Simulation summary

Task: estimate the r2SCAN on r2SCAN+rVV10 geometries result for a substrate-free ZrO2 film with a thickness of 6 cation layers, cut parallel to the (001) plane of the polar Pca21 crystal (polar axis ∥ c, biaxial strain ε = -3%, uncapped, P+ and P− faces as in the as-cut film) (remark: not checked against measurements; the film left that phase as it relaxed, and what it became depends on the search).
Answer: surface excess energy per unit area, averaged over both sides and referenced to the equally strained crystal 1.270 J m⁻², ΔE vs. unstrained bulk m-phase (P21/c) 487.9 meV per cation and vacuum level difference between the polar faces (positive minus negative) 0.00 eV

Q: What does PBEsol on r2SCAN+rVV10 geometries give for a free-standing (100) slab of tetragonal (P42/nmc) HfO2 with 8 cation layers (O exchanged for NH on both surfaces at 1 per 37 Å² each, indexed to lattice parameters 3.6, 3.6 and 5.2 Å) (remark: not checked against measurements; the film left that phase as it relaxed, and what it became depends on the search)?
A: The slab excess energy over the bulk crystal and isolated NH3 and H2O at 0 K, divided by the combined area of both faces is 1.710 J m⁻² and the excess energy over the bulk monoclinic (P21/c) polymorph and free NH3 and H2O molecules at 0 K is 625.5 meV per cation.

Task: estimate the PBEsol on r2SCAN+rVV10 geometries result for a substrate-free Hf0.5Zr0.5O2 film with a thickness of 5 cation layers, cut parallel to the (111) plane of the polar Pca21 crystal (polar c axis, alternating Hf and Zr planes, 1×2 supercell, 1 OH⁻ adsorbed on the positive surface and 1 H⁺ on the negative surface per 91 Å² cell) (remark: not checked against measurements; includes the effect of the field from its faces' net charge).
Answer: surface excess energy per unit area relative to the parent crystal and gaseous H2O at 0 K, averaged over both sides 1.130 J m⁻², excess energy over the bulk monoclinic (P21/c) polymorph and free H2O molecules at 0 K 375.4 meV per cation and H2O adsorption energy per pair of charges placed on the faces, relative to the clean slab (negative if exothermic) -2.493 eV